Simulation summary

We ran r²SCAN on triclinic NaGaGeSe3S (space group P1) and found that its heat of formation is -0.75 eV atom⁻¹.
We ran PET-MAD-S 1.6 (machine-learned potential) on tetragonal RuCuGa2 (space group P4/mmm) and found that its heat of formation is -0.28 eV atom⁻¹.